DFT results

Q: What does transition-state theory on optB88-vdW//r2SCAN+rVV10 (no better than guessing on published processes) give for the initial uptake of bis(ethylbenzene)molybdenum after the inhibitor bis(dimethylamino)dimethylsilane (100 Pa; a layer with a one-molecule gap in each cell wherever it stays) on bare TiN(100) vs. a-Al$_{2}$O$_{3}$, σ(OH) = 7.2 nm⁻² (precursor partial pressure 10 Pa) (remark: r2SCAN+rVV10 missed its lab check on sticking probabilities; first steps on ideal surfaces, not a film's selectivity; one patch of a glass that a learned potential made; the limits are for a further step that takes 1 s or no time; the slab has a lower form; this approach missed its lab check on selectivity; uptake on TiN(100) is rough)?
A: The lower limit of the base-10 logarithm of the rate of uptake on TiN(100) relative to that on Al$_{2}$O$_{3}$ at 150 °C is 0.0 and the upper bound on log10(r_TiN(100)/r_Al$_{2}$O$_{3}$) at 150 °C is 15.0.